Simulation summary

We ran PBEsol ΔSCF on r2SCAN+rVV10 geometries on a C atom (in C2H6Al; bonded to 3 H and Al; one of 2 alike) of the adsorbed product of the step O-SiMe3* + Al2Me6 → O-Al2Me5* + SiMe4 (earlier: SiMe3(NMe2) binds at O-H and loses NMe2 as HNMe2) on (101) surface of α-cristobalite SiO2 with a single-silanol density of 4.9 nm⁻² (surface coverage 0.61 nm⁻²) (remark: not checked against measurements; the product may have lower forms) and found that its core-level C 1s binding-energy shift (relative to C bonded to 3 H and Al in gaseous Al2Me6) is -0.30 eV. We ran r2SCAN ΔSCF on r2SCAN+rVV10 geometries on a C atom (bonded to 3 H and C; C-C 1.53 Å) of intact adsorbed AlEt3 on adsorbate-free Ru (0001) facet (surface coverage 0.99 nm⁻²) (remark: not checked against measurements; partly dissociated, with a bond stretched by over 18%) and found that its core-level C 1s binding-energy shift (relative to C bonded to 3 H and C in gaseous AlEt3, after adding the adsorbate-free surface's work function) is -0.90 eV, its initial-state part of the C 1s shift (relative to C bonded to 3 H and C in gaseous AlEt3, after adding the adsorbate-free surface's work function) is 0.89 eV and its final-state (screening) part of the C 1s shift (relative to C bonded to 3 H and C in gaseous AlEt3, after adding the adsorbate-free surface's work function) is -1.79 eV.